Simulation summary

With GGA-PBEsol, we obtain for the (021) surface of Sc2Rh3Ge5 in C2/c an electron work function of 3.79 eV.

With HSE, we obtain for TaIBr4 in Pmmn, no. 59 a calculated bandgap energy of 3.01 eV.